Simulation summary

crystal & space group & theory & volume [Å³/atom] \\
\hline
Ge$_3$MoPt$_2$ & Pmc2$_1$ & GGA-PBEsol & 15.7 \\
Co$_8$P$_8$Se$_3$Te$_5$ & P1 & GGA-PBEsol & 15.6 \\